{"compound": "GaN", "space_group": "Fm-3c", "method": "r2SCAN meta-GGA", "density [g/cm³]": 4.10, "energy above competing phases [meV/atom]": 303, "cohesive energy [eV/atom]": 4.16, "measured": "GaN (P63mc): cohesive energy = 4.48 eV per atom (printed per chemical bond, four bonds per atom pair); GaN (wurtzite, P63mc): density = 6.1 g/cm³ (300 K)"}
{"compound": "cubic RuLiO2", "space_group": "Fd-3m", "method": "SCAN", "volume [Å³/atom]": 9}
{"compound": "monoclinic Al2Zr5AsN", "space_group": "C2/c", "method": "r2SCAN meta-GGA", "shear modulus [GPa]": 85, "Young's modulus [GPa]": 211}
{"compound": "Zr2Zn", "space_group": "I4/mmm", "system": "spin-orbit: if heavy", "method": "r²SCAN with the coupling to phonons", "Sommerfeld coefficient γ in r2SCAN, with any correction for spin-orbit coupling [mJ/(mol K²)]": 10.98}
{"compound": "Zn3TeO6", "space_group": "R-3", "method": "r2SCAN meta-GGA", "magnetic moment [μB/atom]": 0.0}
{"compound": "rhombohedral Zr2Hf2AsN4Br2", "space_group": "R-3m", "system": "(0001) slab", "method": "r²SCAN+D4", "work function [eV]": 5.6}
{"compound": "rhombohedral Nb3TiTe3I5", "space_group": "R3m", "method": "r²SCAN+rVV10", "magnetic moment [μB/atom]": 0.0}
{"compound": "Ba2Sr2NiCrOs2O12", "space_group": "R-3m", "method": "r2SCAN meta-GGA", "bulk modulus [GPa]": 166}
{"compound": "trigonal AlS2", "space_group": "P-3m1", "method": "rev-vdW-DF2", "density [g/cm³]": 2.86, "energy above competing phases [meV/atom]": 246, "states at Fermi level [per eV per atom]": 0.61}
{"compound": "W3MoS8", "space_group": "P-6m2", "method": "r2SCAN meta-GGA", "electronic permittivity by r2SCAN": 10.92}
{"compound": "orthorhombic Ga5Ir4P", "space_group": "Pna2_1", "method": "DFT (PBEsol)", "magnetic moment [μB/atom]": 0.0}
{"compound": "monoclinic MnCaSiS4", "space_group": "P2_1", "method": "r2SCAN meta-GGA", "formation energy [eV/atom]": -1.3}
{"compound": "cubic Mo4CoMgO8", "space_group": "F-43m", "method": "r2SCAN meta-GGA", "volume [Å³/atom]": 11}
{"compound": "cubic Ag4MgCa", "space_group": "F-43m", "method": "r2SCAN meta-GGA", "bulk modulus [GPa]": 70}
{"compound": "trigonal lanthanum oxytelluride (La2O2Te)", "space_group": "P-3m1", "method": "HSE06 hybrid DFT", "formation energy [eV/atom]": -3.1}
{"compound": "trigonal W4Ti3Si4N13", "space_group": "P-3m1", "method": "r2SCAN meta-GGA", "shear modulus [GPa]": 72, "Young's modulus [GPa]": 180}